Simulation summary

compound	symmetry	case	theory	result
Ag₂O₇P₂	No. 15	temperature: 600 K	r2SCAN	lattice contribution to the thermal conductivity 1.4 W m-1 K-1; phonon thermal conductivity of the isotopically pure crystal 1.4 W m-1 K-1; lattice thermal conductivity at a grain size of 100 nm 1.3 W m-1 K-1; thermal diffusivity of the lattice 0.53 mm²/s; constant-volume heat capacity 2.69 MJ/(m³ K); heat-capacity-weighted mean anharmonic linewidth relative to frequency (%) 6.7
O₁₂RhY₆	No. 148	temperature: 300 K	r2SCAN	lattice contribution to the thermal conductivity 4.2 W m-1 K-1; phonon thermal conductivity of the isotopically pure crystal 4.2 W m-1 K-1; lattice thermal conductivity at a grain size of 100 nm 2.9 W m-1 K-1; thermal diffusivity of the lattice 1.7 mm²/s; constant-volume heat capacity 2.46 MJ/(m³ K); heat-capacity-weighted mean anharmonic linewidth relative to frequency (%) 2.6
M-type lutetium tantalate	-	temperature: 600 K	r2SCAN	lattice thermal conductivity κ_L in the a direction 3.6 W m-1 K-1; b-axis lattice thermal conductivity 2.4 W m-1 K-1; lattice thermal conductivity along the c axis 3.5 W m-1 K-1
F₄KSm	No. 62	temperature: 300 K	r2SCAN	lattice thermal conductivity κ_L in the a direction 2.7 W m-1 K-1; b-axis lattice thermal conductivity 4.3 W m-1 K-1; lattice thermal conductivity along the c axis 1.7 W m-1 K-1
IrN2	P21/c	at 300 K	r2SCAN	lattice thermal conductivity κ_L in the a direction 120 W m-1 K-1; b-axis lattice thermal conductivity 160 W m-1 K-1; lattice thermal conductivity along the c axis 130 W m-1 K-1
BaO₈P₂Rh	No. 12	temperature: 600 K	r2SCAN	lattice contribution to the thermal conductivity 1.3 W m-1 K-1; phonon thermal conductivity of the isotopically pure crystal 1.3 W m-1 K-1; lattice thermal conductivity at a grain size of 100 nm 1.2 W m-1 K-1; thermal diffusivity of the lattice 0.48 mm²/s; constant-volume heat capacity 2.68 MJ/(m³ K); heat-capacity-weighted mean anharmonic linewidth relative to frequency (%) 6.4
BaGe₄Rh₂S₆	No. 61	temperature: 300 K	r2SCAN	lattice thermal conductivity κ_L in the a direction 4.5 W m-1 K-1; b-axis lattice thermal conductivity 2.4 W m-1 K-1; lattice thermal conductivity along the c axis 3.9 W m-1 K-1
ZnAl2S4	Fd-3m	at 600 K	r2SCAN	lattice contribution to the thermal conductivity 5.6 W m-1 K-1; phonon thermal conductivity of the isotopically pure crystal 5.6 W m-1 K-1; lattice thermal conductivity at a grain size of 100 nm 3.7 W m-1 K-1; thermal diffusivity of the lattice 2.5 mm²/s; constant-volume heat capacity 2.22 MJ/(m³ K); heat-capacity-weighted mean anharmonic linewidth relative to frequency (%) 3.2